{"formula": "BCo4Nd", "sg": "P6/mmm, #191", "xc": "r²SCAN", "C11 [GPa]": 243, "C12 [GPa]": 115, "C13 [GPa]": 101, "C33 [GPa]": 291, "C44 [GPa]": 71.9}
{"formula": "BPt8Si2", "sg": "C2/m, #12", "xc": "r²SCAN", "C11 [GPa]": 280, "C12 [GPa]": 216, "C13 [GPa]": 174, "C22 [GPa]": 302, "C23 [GPa]": 161, "C33 [GPa]": 364}
{"formula": "CoGa2O4", "sg": "Imma", "xc": "r2SCAN+U", "C44 [GPa]": 108, "C55 [GPa]": 103, "C66 [GPa]": 61.6}
{"formula": "FeGa3Ru4", "sg": "I4/mmm, #139", "xc": "r²SCAN", "C11 [GPa]": 394, "C12 [GPa]": 120, "C13 [GPa]": 177, "C33 [GPa]": 343, "C44 [GPa]": 140, "C66 [GPa]": 83.8}
{"formula": "ClInS", "sg": "P2_1/c, #14", "xc": "r2SCAN+rVV10", "C11 [GPa]": 25.3, "C12 [GPa]": 16.3, "C13 [GPa]": 13.3, "C22 [GPa]": 100, "C23 [GPa]": 25.1, "C33 [GPa]": 58.9}
{"formula": "AsCsF4O", "sg": "P2_1/c, #14", "xc": "r²SCAN", "C11 [GPa]": 24.3, "C12 [GPa]": 13.7, "C13 [GPa]": 14.4, "C22 [GPa]": 25.5, "C23 [GPa]": 13.5, "C33 [GPa]": 40.6}
{"formula": "Co3RuZr2", "sg": "P6_3/mmc, #194", "xc": "r²SCAN", "C11 [GPa]": 252, "C12 [GPa]": 181, "C13 [GPa]": 128, "C33 [GPa]": 199, "C44 [GPa]": 41.3}
{"formula": "MnNbNiPt", "sg": "Pmmm, #47", "xc": "r²SCAN", "C11 [GPa]": 254, "C12 [GPa]": 141, "C13 [GPa]": 150, "C22 [GPa]": 268, "C23 [GPa]": 152, "C33 [GPa]": 355}
{"formula": "GaZrSbO6", "sg": "P42nm", "xc": "r²SCAN", "C11 [GPa]": 270, "C12 [GPa]": 173, "C13 [GPa]": 151, "C33 [GPa]": 430, "C44 [GPa]": 99.5, "C66 [GPa]": 196}
{"formula": "AuFe2Pt", "sg": "Pmmm, #47", "xc": "r²SCAN", "C11 [GPa]": 327, "C12 [GPa]": 144, "C13 [GPa]": 77.0, "C22 [GPa]": 272, "C23 [GPa]": 112, "C33 [GPa]": 349}
{"formula": "Sr6AlSb2", "sg": "P-62m", "xc": "r2SCAN+rVV10", "C11 [GPa]": 46.7, "C12 [GPa]": 28.9, "C13 [GPa]": 16.0, "C33 [GPa]": 49.2, "C44 [GPa]": 24.0}
{"formula": "Ag3Al5", "sg": "C2/m, #12", "xc": "r²SCAN", "C46 [GPa]": -12.2}